Relaxed structures from a DFT study of an O vacancy near the interface of GeO2 on Ge(001)

They can include metastable forms and reference structures, such as a clean host or a free molecule. Learned potentials proposed many of the starting structures, and made any amorphous part.

A reaction's end (Ge124H7O62, charge +1), relaxed in r2SCAN:
193
Lattice="11.3532 0 0 0 11.3532 0 0.4811 -0.3806 28.5721" pbc="T T T"
O 4.989 4.814 0.126
H 4.377 9.333 0.074
O 5.802 0.532 0.554
O 3.15 2.81 0.833
O 8.548 8.242 0.771
H 11.151 5.417 0.985
Ge 7.208 1.368 1.292
Ge 2.062 7.429 1.27
Ge 9.758 9.47 1.296
Ge 1.96 1.646 1.484
Ge 4.265 4.01 1.537
Ge 10.185 4.356 1.512
Ge 3.879 9.187 1.497
Ge 7.46 7.125 1.7
Ge 0.198 8.387 2.635
Ge 8.606 11.194 2.641
Ge 3.051 11.179 2.736
Ge 0.17 2.76 2.775
Ge 5.913 2.774 2.834
Ge 2.944 5.632 2.763
Ge 5.736 8.367 2.883
Ge 8.761 5.592 3.032
Ge 10.062 1.267 4.099
Ge 4.489 1.257 4.182
Ge 1.543 4.208 4.214
Ge 1.516 9.868 4.155
Ge 7.191 9.876 4.184
Ge 7.258 4.168 4.314
Ge 4.393 6.912 4.293
Ge 10.227 7.05 4.274
Ge 3.016 2.732 5.551
Ge 8.7 2.694 5.614
Ge 2.954 8.423 5.598
Ge 8.68 8.465 5.578
Ge 0.106 11.254 5.597
Ge 5.814 5.546 5.721
Ge 0.198 5.593 5.71
Ge 5.855 11.261 5.682
Ge 1.56 1.335 6.983
Ge 10.091 4.146 7.047
Ge 7.268 7.034 7.023
Ge 4.394 9.827 7.035
Ge 7.28 1.321 7.081
Ge 4.391 4.11 7.084
Ge 1.603 7.013 7.101
Ge 10.062 9.854 7.062
Ge 2.969 -0.086 8.416
Ge 8.66 5.59 8.432
Ge 8.672 -0.089 8.514
Ge 0.169 2.739 8.455
Ge 5.839 2.721 8.488
Ge 3.005 5.572 8.506
Ge 5.833 8.424 8.46
Ge 11.492 8.421 8.472
Ge 4.378 1.31 9.871
Ge 10.114 1.334 9.909
Ge 1.562 4.151 9.91
Ge 7.251 4.19 9.866
Ge 4.442 6.997 9.908
Ge 10.064 6.991 9.883
Ge 1.58 9.846 9.86
Ge 7.227 9.846 9.913
Ge 5.761 -0.101 11.309
Ge 11.542 -0.109 11.3
Ge 2.994 2.731 11.323
Ge 8.689 2.805 11.277
Ge 5.835 5.559 11.328
Ge 11.483 5.579 11.307
Ge 3.007 8.444 11.289
Ge 8.65 8.41 11.313
Ge 7.176 1.42 12.607
Ge 1.574 7.018 12.677
Ge 7.23 6.988 12.742
Ge 10.114 9.829 12.698
Ge 1.609 1.275 12.751
Ge 4.388 4.166 12.763
Ge 10.091 4.179 12.775
Ge 4.37 9.847 12.796
Ge 8.611 -0.014 13.901
Ge 11.553 2.702 14.123
Ge 2.94 5.605 14.139
Ge 5.805 2.742 14.18
Ge 8.675 5.638 14.187
Ge 5.776 8.378 14.166
Ge 11.566 8.411 14.152
Ge 2.98 -0.099 14.302
Ge 7.308 9.874 15.323
Ge 10.032 1.267 15.399
Ge 1.604 4.118 15.565
Ge 7.218 4.217 15.562
Ge 4.262 7.046 15.65
Ge 10.178 6.994 15.605
Ge 4.496 1.266 15.71
Ge 1.536 9.806 15.752
Ge 9.15 8.974 16.605
Ge 8.864 2.91 16.765
Ge 10.875 10.808 16.767
Ge 11.312 5.271 16.942
Ge 5.608 5.482 16.937
Ge 6.026 11.117 16.928
Ge 3.316 3.033 17.003
O 9.967 4.174 17.283
Ge 2.938 8.417 17.296
O 4.53 4.216 17.553
H 6.904 0.596 17.859
O 8.338 8.827 18.209
O 8.283 2.257 18.322
H 0.501 5.566 18.324
O 10.841 0.242 18.385
O 6.207 6.402 18.372
Ge 4.697 9.725 18.43
O 2.557 2.571 18.547
O 2.072 7.398 18.555
O 3.998 -0.226 19.271
O 10.637 7.534 19.31
O 1.132 9.728 19.633
Ge 9.201 8.484 19.683
Ge 8.402 3.076 19.847
Ge 6.389 7.298 19.832
Ge 0.935 7.996 19.752
O 5.48 8.784 19.773
O 7.066 4.244 19.852
Ge 11.152 10.835 19.916
O 10.011 3.711 19.999
Ge 2.82 3.035 20.207
O 4.098 4.243 20.331
O 7.973 7.586 20.544
O 9.756 9.924 20.51
O 1.419 3.865 20.823
Ge 4.124 0.221 20.94
Ge 5.699 4.495 20.926
O 11.679 0.692 21.024
O 3.113 1.615 21.185
O 8.162 1.969 21.178
O 5.774 0.652 21.337
Ge 11.112 3.825 21.344
O 5.779 6.285 21.256
O 1.176 7.558 21.432
O 3.694 10.144 21.85
O 10.75 5.386 22
Ge 6.705 1.892 22.131
O 5.979 3.488 22.318
O 10.729 2.698 22.613
Ge 11.312 1.057 22.697
Ge 11.603 6.727 22.674
Ge 4.535 9.321 23.143
O 10.126 -0.072 23.246
Ge 5.891 7.125 23.262
O 10.234 7.572 23.42
O 7.51 6.442 23.567
O 1.356 0.989 23.744
O 3.414 2.93 23.692
O 4.481 6.089 23.714
O 7.095 1.45 23.751
O 1.464 6.274 23.859
O 3.176 8.576 23.982
O 5.139 10.627 24.149
H 3.98 3.556 24.16
Ge 9.075 6.704 24.438
Ge 3.012 6.877 24.378
Ge 6.62 0.039 24.642
Ge 2.093 2.301 24.64
O 7.947 10.254 24.592
O 0.924 3.582 24.825
Ge 9.556 10.974 24.879
O 9.954 5.28 24.98
O 5.769 7.899 25.248
O 10.476 9.663 25.539
H 9.499 0.865 25.742
H 5.067 7.401 25.719
Ge 11.159 4.366 25.9
O 8.617 7.615 25.875
O 2.77 1.647 26.115
O 3.104 6.655 26.125
O 6.409 0.681 26.251
O 1.647 10.326 26.399
Ge 7.055 7.966 26.53
O 10.311 3.065 26.726
O 0.569 7.768 26.87
Ge 11.559 9.463 26.873
Ge 2.625 0.223 27.101
O 0.807 5.148 27.118
O 6.867 9.483 27.342
Ge 1.789 6.605 27.368
O 6.352 6.651 27.41
O 4.165 10.793 27.419
Ge 5.9 10.964 27.525
O 8.103 4.402 27.659
Ge 9.338 3.25 28.189
O 10.803 9.907 28.39
O 8.567 1.681 28.482
Ge 6.935 5.4 28.52
O 1.759 0.623 28.561

A reaction's end (Ge124H7O62, charge +1), relaxed in r2SCAN:
193
Lattice="11.3532 0 0 0 11.3532 0 0.4811 -0.3806 28.5721" pbc="T T T"
O 4.947 4.892 0.032
H 4.368 9.218 0.054
O 6.058 0.111 0.516
O 8.553 8.288 0.716
O 3.13 2.835 0.779
H 11.084 5.408 0.952
Ge 7.223 1.264 1.245
Ge 2.042 7.439 1.273
Ge 9.77 9.478 1.284
Ge 1.926 1.681 1.432
Ge 4.266 4.044 1.44
Ge 10.127 4.356 1.506
Ge 7.379 7.158 1.483
Ge 3.848 9.189 1.477
Ge 0.174 8.374 2.629
Ge 5.879 2.731 2.723
Ge 2.947 5.631 2.729
Ge 3.004 11.191 2.685
Ge 8.639 11.194 2.655
Ge 0.148 2.779 2.754
Ge 5.72 8.363 2.823
Ge 8.641 5.622 2.919
Ge 4.454 1.259 4.127
Ge 10.072 1.275 4.099
Ge 1.495 9.867 4.13
Ge 7.181 9.862 4.145
Ge 7.216 4.142 4.23
Ge 1.532 4.217 4.182
Ge 10.144 7.034 4.21
Ge 4.394 6.912 4.257
Ge 2.996 2.733 5.521
Ge 8.675 2.706 5.573
Ge 2.946 8.423 5.564
Ge 8.652 8.46 5.557
Ge 0.103 11.252 5.591
Ge 5.83 11.261 5.63
Ge 5.797 5.522 5.678
Ge 0.149 5.596 5.654
Ge 1.552 1.339 6.97
Ge 7.253 1.324 7.041
Ge 10.068 4.147 7.021
Ge 7.247 7.019 6.996
Ge 4.377 9.833 7.008
Ge 10.04 9.851 7.041
Ge 4.369 4.109 7.059
Ge 1.566 7.016 7.052
Ge 2.959 -0.08 8.406
Ge 0.15 2.743 8.437
Ge 8.646 5.592 8.419
Ge 5.815 8.422 8.434
Ge 8.647 -0.084 8.485
Ge 5.819 2.723 8.465
Ge 2.973 5.576 8.47
Ge 11.474 8.423 8.451
Ge 1.559 9.851 9.844
Ge 4.367 1.316 9.866
Ge 10.09 1.336 9.887
Ge 1.544 4.157 9.898
Ge 7.232 4.191 9.851
Ge 4.415 7 9.88
Ge 10.052 6.994 9.875
Ge 7.208 9.849 9.898
Ge 5.75 -0.092 11.31
Ge 11.514 -0.106 11.288
Ge 2.983 2.742 11.321
Ge 8.67 2.806 11.266
Ge 5.815 5.569 11.311
Ge 11.472 5.584 11.307
Ge 8.635 8.416 11.307
Ge 2.993 8.452 11.271
Ge 7.166 1.43 12.62
Ge 1.587 1.279 12.736
Ge 1.571 7.032 12.672
Ge 7.208 6.995 12.741
Ge 10.09 9.836 12.705
Ge 4.384 4.181 12.768
Ge 10.068 4.18 12.768
Ge 4.353 9.848 12.79
Ge 8.585 -0.012 13.928
Ge 11.531 2.704 14.114
Ge 2.95 5.637 14.146
Ge 11.555 8.416 14.149
Ge 5.806 2.769 14.205
Ge 8.651 5.638 14.189
Ge 5.766 8.394 14.179
Ge 2.954 -0.101 14.289
Ge 10.018 1.271 15.413
Ge 7.272 9.892 15.376
Ge 1.582 4.147 15.526
Ge 7.222 4.24 15.629
Ge 10.158 6.999 15.592
Ge 4.47 1.271 15.688
Ge 4.272 7.077 15.693
Ge 1.52 9.806 15.759
Ge 9.125 8.962 16.629
Ge 8.875 2.907 16.813
Ge 10.861 10.806 16.778
Ge 3.296 3.056 16.934
Ge 11.301 5.28 16.931
Ge 5.97 -0.204 16.977
Ge 5.604 5.522 17.035
O 10.006 4.144 17.334
Ge 2.928 8.438 17.329
O 4.53 4.202 17.515
H 6.86 0.657 17.871
O 8.329 8.703 18.237
H 0.519 5.599 18.293
O 10.879 0.249 18.391
O 8.319 2.224 18.373
O 2.553 2.618 18.49
Ge 4.629 9.794 18.523
O 2.075 7.373 18.556
O 5.941 6.325 18.663
O 3.876 -0.223 19.409
O 10.642 7.472 19.398
O 1.125 9.678 19.611
Ge 9.222 8.457 19.716
O 7.035 4.215 19.816
Ge 0.954 7.948 19.78
Ge 8.372 3.044 19.901
O 5.461 8.857 19.86
Ge 11.18 10.816 19.911
Ge 6.376 7.386 19.953
Ge 2.783 3.197 20.112
O 9.937 3.758 20.084
O 4.061 4.413 20.294
O 9.757 9.933 20.481
O 1.362 4.043 20.64
O 7.975 7.621 20.628
Ge 5.679 4.529 20.867
Ge 3.946 0.37 21.041
O 0.393 0.651 21.019
O 3.027 1.834 21.155
O 8.076 1.968 21.244
Ge 11.131 3.858 21.344
O 5.63 0.727 21.418
O 1.271 7.532 21.447
O 5.886 6.287 21.473
O 10.822 5.382 22.094
Ge 6.608 1.939 22.196
O 3.343 10.543 22.16
O 5.935 3.574 22.302
H 5.455 8.92 22.278
O 10.883 2.692 22.603
Ge 11.402 1.03 22.694
Ge 0.423 6.679 22.732
O 10.167 -0.048 23.235
Ge 4.419 9.57 23.164
Ge 6.183 6.424 23.437
O 10.413 7.492 23.525
O 7.824 5.838 23.58
O 3.545 2.814 23.701
O 1.415 0.924 23.769
O 6.975 1.542 23.829
O 4.571 5.81 23.816
O 1.694 6.185 23.83
H 3.935 3.634 24.031
O 3.308 8.484 23.965
O 6.173 7.897 24.414
O 5.07 10.685 24.357
Ge 9.278 6.521 24.475
Ge 3.202 6.824 24.465
Ge 2.215 2.211 24.647
O 7.964 10.357 24.563
Ge 6.597 0.086 24.708
Ge 9.583 -0.33 24.872
O 1.091 3.51 24.915
O 10.169 5.172 25.092
O 10.491 9.701 25.54
H 9.569 0.92 25.728
O 8.642 7.542 25.749
Ge 11.329 4.246 26.018
Ge 6.938 7.833 26.039
O 2.901 1.517 26.087
O 3.148 6.648 26.2
O 6.462 0.639 26.359
O 1.725 10.203 26.45
O 10.416 2.974 26.808
O 6.312 6.395 26.813
O 0.537 7.701 26.843
Ge 11.57 9.413 26.86
O 6.516 9.225 26.97
Ge 2.637 0.163 27.13
O 0.939 5.078 27.223
Ge 1.813 6.609 27.395
Ge 5.9 10.801 27.496
O 8.088 4.315 27.579
O 4.166 10.844 27.646
Ge 9.32 3.199 28.184
Ge 6.882 5.446 28.208
O 8.56 1.622 28.448
O 10.853 9.893 28.384
O 1.701 0.67 28.514

A reaction's end (Ge124H7O62, charge +1), relaxed in r2SCAN:
193
Lattice="11.3532 0 0 0 11.3532 0 0.4811 -0.3806 28.5721" pbc="T T T"
H 4.252 9.333 0.047
O 4.977 4.842 0.134
O 5.749 0.53 0.525
O 3.15 2.831 0.833
O 8.603 8.241 0.761
H 11.117 5.402 1
Ge 7.16 1.342 1.282
Ge 1.995 7.447 1.33
Ge 1.949 1.658 1.436
Ge 9.781 9.463 1.363
Ge 4.26 4.03 1.538
Ge 10.15 4.348 1.534
Ge 3.827 9.187 1.493
Ge 7.447 7.14 1.622
Ge 8.572 11.188 2.641
Ge 0.163 8.376 2.727
Ge 3.007 11.181 2.718
Ge 0.152 2.742 2.758
Ge 5.888 2.765 2.829
Ge 2.916 5.627 2.766
Ge 5.718 8.363 2.838
Ge 8.706 5.6 3.011
Ge 10.042 1.255 4.09
Ge 4.458 1.246 4.168
Ge 1.521 4.186 4.206
Ge 1.502 9.874 4.179
Ge 7.166 9.855 4.173
Ge 7.236 4.158 4.306
Ge 4.381 6.914 4.272
Ge 10.178 7.015 4.3
Ge 2.995 2.717 5.546
Ge 8.685 2.686 5.603
Ge 2.949 8.418 5.595
Ge 8.647 8.449 5.584
Ge 11.433 11.251 5.604
Ge 5.79 5.535 5.707
Ge 0.173 5.561 5.71
Ge 5.829 11.246 5.666
Ge 1.543 1.324 6.982
Ge 7.243 7.013 7.021
Ge 4.383 9.813 7.035
Ge 7.263 1.305 7.063
Ge 4.373 4.097 7.073
Ge 10.074 4.12 7.052
Ge 1.586 6.996 7.082
Ge 10.041 9.838 7.059
Ge 2.955 -0.101 8.41
Ge 8.644 5.571 8.424
Ge 8.653 -0.104 8.505
Ge 0.156 2.719 8.458
Ge 5.826 2.706 8.472
Ge 2.988 5.556 8.494
Ge 5.817 8.405 8.458
Ge 11.478 8.403 8.459
Ge 1.568 9.826 9.849
Ge 4.371 1.291 9.858
Ge 10.101 1.311 9.902
Ge 1.554 4.133 9.903
Ge 7.239 4.168 9.857
Ge 4.426 6.977 9.899
Ge 10.053 6.97 9.871
Ge 7.218 9.822 9.905
Ge 5.754 -0.123 11.294
Ge 11.529 -0.134 11.292
Ge 2.991 2.71 11.311
Ge 8.682 2.785 11.267
Ge 5.825 5.54 11.315
Ge 11.473 5.559 11.294
Ge 2.995 8.425 11.28
Ge 8.643 8.386 11.305
Ge 7.177 1.389 12.591
Ge 1.605 1.251 12.733
Ge 4.388 4.142 12.75
Ge 1.562 6.997 12.661
Ge 7.223 6.962 12.736
Ge 10.108 9.799 12.692
Ge 10.088 4.157 12.764
Ge 4.366 9.824 12.783
Ge 8.609 -0.043 13.894
Ge 11.556 2.681 14.106
Ge 2.936 5.586 14.112
Ge 11.556 8.378 14.145
Ge 5.813 2.713 14.157
Ge 8.669 5.606 14.181
Ge 5.774 8.36 14.159
Ge 2.974 -0.127 14.284
Ge 7.308 9.853 15.325
Ge 10.05 1.232 15.38
Ge 1.603 4.107 15.542
Ge 7.231 4.163 15.555
Ge 4.26 7.01 15.626
Ge 10.163 6.967 15.605
Ge 4.494 1.246 15.676
Ge 1.538 9.769 15.733
Ge 9.159 8.962 16.606
Ge 8.898 2.861 16.76
Ge 10.894 10.779 16.758
Ge 11.313 5.247 16.933
Ge 5.625 5.449 16.891
Ge 6.012 11.107 16.911
Ge 3.323 3.016 16.961
O 10.009 4.108 17.301
Ge 2.93 8.372 17.276
O 4.525 4.204 17.544
H 6.878 0.59 17.85
O 6.351 6.425 18.223
O 8.378 8.868 18.222
O 8.409 2.152 18.327
H 0.508 5.55 18.31
O 10.884 0.194 18.386
Ge 4.68 9.698 18.392
O 2.538 2.48 18.48
O 2.071 7.354 18.542
O 10.641 7.502 19.348
O 3.961 11.09 19.252
O 6.903 4.043 19.649
O 1.166 9.673 19.645
Ge 6.39 7.254 19.749
Ge 9.211 8.476 19.701
O 5.478 8.746 19.702
Ge 8.356 3.041 19.813
Ge 0.951 7.944 19.761
Ge 11.199 10.794 19.919
Ge 2.746 2.987 20.128
O 9.854 3.873 20.099
O 3.931 4.275 20.255
O 7.953 7.58 20.516
O 9.798 9.906 20.539
Ge 5.585 4.464 20.727
O 1.311 3.742 20.75
Ge 4.128 0.186 20.91
O 0.444 0.661 20.991
O 5.724 6.199 21.038
O 3.232 1.666 21.187
O 8.13 1.988 21.192
O 5.793 0.568 21.314
Ge 11.041 3.813 21.374
O 1.225 7.5 21.438
O 3.662 10.124 21.843
Ge 6.639 1.892 22.078
O 10.829 5.347 22.144
O 5.784 3.442 22.151
O 10.701 2.609 22.59
Ge 11.506 1.06 22.671
Ge 11.691 6.718 22.736
Ge 4.53 9.378 23.163
O 10.532 -0.201 23.341
H 4.034 3.027 23.291
Ge 6.132 7.402 23.517
O 10.37 7.59 23.534
O 1.645 1.198 23.571
O 7.644 6.487 23.569
O 6.935 1.59 23.752
O 3.451 3.495 23.905
H 4.551 5.214 23.92
O 4.556 6.194 23.888
O 1.58 6.288 23.905
O 3.235 8.61 24.076
O 5.139 10.751 24.058
O 8.036 10.41 24.364
Ge 9.174 6.734 24.526
Ge 6.647 0.09 24.593
Ge 2.208 2.475 24.632
Ge 3.017 6.969 24.6
Ge 9.614 -0.256 24.839
O 0.91 3.59 24.889
O 9.96 5.248 25.017
O 6.005 8.209 25.086
H 9.498 1.097 25.51
O 10.239 9.832 25.846
O 2.939 1.693 26.012
Ge 11.144 4.365 25.97
O 8.666 7.589 25.968
O 6.51 0.595 26.251
O 3.078 6.619 26.29
O 1.55 10.512 26.276
Ge 7.026 7.948 26.479
O 0.649 7.885 26.718
O 10.326 3.04 26.775
Ge 11.571 9.562 26.912
Ge 2.666 0.284 27.006
O 0.708 5.226 27.194
O 6.319 6.546 27.214
O 4.167 10.771 27.303
O 6.838 9.39 27.445
Ge 1.7 6.672 27.453
Ge 5.907 10.894 27.503
O 8.079 4.347 27.649
Ge 9.314 3.221 28.216
Ge 6.914 5.416 28.429
O 1.804 0.706 28.461
O 8.565 1.64 28.494
O 11.078 9.867 28.56

A reaction's end (Ge124H7O62, charge +1), relaxed in HSE06:
193
Lattice="11.3532 0 0 0 11.3532 0 0.4811 -0.3806 28.5721" pbc="T T T"
O 8.212 1.941 -0.002
O 4.975 4.832 0.05
H 4.309 9.32 0.048
O 5.86 0.519 0.63
O 8.573 8.285 0.735
O 3.149 2.824 0.824
H 11.113 5.433 1.008
Ge 9.752 9.486 1.337
Ge 7.256 1.357 1.377
Ge 7.37 7.144 1.415
Ge 2.033 7.478 1.351
Ge 1.933 1.685 1.456
Ge 4.272 4.041 1.469
Ge 3.842 9.22 1.49
Ge 10.16 4.382 1.577
Ge 2.946 5.637 2.742
Ge 0.168 8.409 2.683
Ge 3.011 11.209 2.714
Ge 8.613 11.18 2.708
Ge 0.161 2.773 2.786
Ge 5.899 2.807 2.812
Ge 5.723 8.35 2.789
Ge 8.622 5.65 2.922
Ge 4.468 1.276 4.146
Ge 10.067 1.277 4.117
Ge 1.543 4.219 4.2
Ge 10.134 7.046 4.222
Ge 7.161 9.834 4.162
Ge 1.498 9.898 4.159
Ge 7.232 4.198 4.292
Ge 4.397 6.922 4.252
Ge 3.009 2.742 5.533
Ge 8.683 2.718 5.588
Ge 2.95 8.433 5.561
Ge 8.65 8.462 5.573
Ge 0.101 11.269 5.612
Ge 5.825 11.254 5.637
Ge 0.147 5.599 5.652
Ge 5.794 5.561 5.705
Ge 7.259 1.322 7.033
Ge 1.56 1.351 6.972
Ge 10.079 4.151 7.027
Ge 1.569 7.02 7.041
Ge 7.25 7.034 7.013
Ge 4.376 9.832 7.011
Ge 10.041 9.856 7.043
Ge 4.375 4.12 7.062
Ge 2.958 -0.079 8.397
Ge 0.162 2.747 8.434
Ge 8.649 5.594 8.411
Ge 5.819 8.431 8.434
Ge 11.476 8.423 8.439
Ge 8.65 -0.082 8.48
Ge 5.825 2.722 8.452
Ge 2.972 5.58 8.461
Ge 4.374 1.313 9.844
Ge 7.24 4.186 9.833
Ge 1.562 9.849 9.826
Ge 10.103 1.333 9.869
Ge 1.555 4.156 9.886
Ge 4.417 7.003 9.861
Ge 10.053 6.995 9.857
Ge 7.215 9.848 9.886
Ge 8.682 2.798 11.236
Ge 2.998 8.454 11.246
Ge 5.753 -0.102 11.279
Ge 11.519 -0.113 11.268
Ge 2.994 2.734 11.297
Ge 5.818 5.566 11.277
Ge 11.471 5.581 11.274
Ge 8.642 8.417 11.291
Ge 7.186 1.402 12.567
Ge 1.568 7.026 12.621
Ge 1.601 1.265 12.707
Ge 4.401 4.171 12.729
Ge 10.08 4.17 12.729
Ge 7.203 6.994 12.705
Ge 10.101 9.832 12.689
Ge 4.357 9.849 12.762
Ge 8.594 -0.02 13.908
Ge 5.836 2.733 14.126
Ge 11.545 2.692 14.07
Ge 2.941 5.626 14.073
Ge 8.649 5.62 14.125
Ge 5.759 8.389 14.143
Ge 11.571 8.405 14.111
Ge 2.964 -0.108 14.268
Ge 7.273 9.879 15.342
Ge 10.042 1.268 15.381
Ge 1.6 4.134 15.468
Ge 7.242 4.185 15.538
Ge 10.154 6.979 15.516
Ge 4.497 1.283 15.632
Ge 4.25 7.044 15.61
Ge 1.536 9.781 15.732
Ge 9.147 8.942 16.558
Ge 10.861 10.769 16.72
Ge 8.936 2.928 16.775
Ge 5.616 5.468 16.849
Ge 5.98 -0.193 16.931
Ge 3.322 3.06 16.88
Ge 11.327 5.291 16.851
O 10.086 4.129 17.331
Ge 2.943 8.411 17.298
O 4.471 4.271 17.504
H 6.88 0.666 17.82
O 6.386 6.433 18.139
H 0.593 5.701 18.165
O 8.445 8.75 18.186
O 8.431 2.227 18.329
O 10.78 0.108 18.372
O 2.559 2.454 18.361
Ge 4.674 9.747 18.448
O 2.107 7.419 18.593
O 10.69 7.413 19.434
O 3.907 11.018 19.408
O 6.676 3.939 19.586
Ge 6.353 7.202 19.697
Ge 9.204 8.323 19.685
O 5.53 8.741 19.65
O 1.081 9.678 19.711
Ge 8.193 3.078 19.813
Ge 0.975 7.944 19.824
Ge 11.05 10.72 19.909
Ge 2.564 2.986 20.01
O 1.027 3.73 20.333
O 9.538 4.084 20.259
O 3.78 4.188 20.332
O 7.933 7.426 20.454
O 9.699 9.78 20.529
Ge 5.441 4.46 20.724
O 5.55 6.186 20.885
Ge 3.868 0.267 21.023
O 11.491 0.619 21.003
O 2.792 1.622 21.062
O 7.958 1.921 21.105
Ge 10.935 3.894 21.276
O 5.502 0.699 21.506
O 1.306 7.526 21.493
Ge 6.529 1.96 22.089
O 5.838 3.561 22.186
O 11.006 5.338 22.205
O 3.359 10.447 22.192
H 5.573 8.874 22.395
O 10.671 2.715 22.528
Ge 11.2 1.075 22.638
Ge 0.551 6.666 22.816
Ge 4.482 9.543 23.19
O 9.96 0.046 23.305
O 3.421 2.73 23.629
O 7.055 1.55 23.712
O 10.559 7.441 23.688
O 1.165 0.963 23.775
H 3.782 3.584 23.884
O 1.868 6.21 23.884
O 3.402 8.537 24.106
O 7.855 5.983 24.157
O 4.772 5.959 24.288
O 5.103 10.73 24.373
Ge 2.087 2.195 24.603
Ge 3.288 6.9 24.648
Ge 6.48 0.312 24.735
Ge 9.411 6.63 24.752
O 6.301 8.173 24.84
O 1.056 3.553 24.938
O 7.935 10.472 24.89
Ge 9.665 -0.124 24.998
Ge 6.337 6.397 24.963
O 10.222 5.322 25.514
O 10.554 9.914 25.64
H 9.54 1.134 25.82
Ge 7.51 8.926 25.825
O 8.861 7.854 25.938
O 2.792 1.469 26.012
Ge 11.42 4.256 26.171
O 6.397 0.894 26.361
O 3.123 6.827 26.378
O 1.771 10.128 26.57
O 6.408 6.14 26.675
O 10.533 2.941 26.914
O 0.468 7.709 26.966
Ge 11.582 9.43 26.967
Ge 2.635 0.169 27.133
O 1.094 5.059 27.329
O 6.835 9.59 27.269
Ge 1.795 6.669 27.531
O 4.207 10.89 27.537
Ge 5.92 -0.268 27.59
O 8.112 4.146 27.632
Ge 6.917 5.322 28.15
Ge 9.408 3.148 28.271
O 10.828 9.932 28.449
O 1.732 0.697 28.517
